First-principles data

AlGa4AsP3Sb [Cm]
functional: PBEsol
mean bond length at the As site for 4-fold coordination: 2.449 Å
mean bond length at the P site for 4-fold coordination: 2.380 Å

Ag3AsO4 [P-43n]
functional: PBEsol
remark: doubtful
mean bond length at the As site for 4-fold coordination: 1.717 Å

GaIn5Sb5As [Cm]
functional: r²SCAN
mean bond length at the As site for 4-fold coordination: 2.653 Å
mean bond length at the Sb site for 4-fold coordination: 2.807 Å

Ga3In2As3N2 [C2]
functional: PBEsol
mean bond length at the As site for 4-fold coordination: 2.497 Å
mean bond length at the N site for 4-fold coordination: 2.097 Å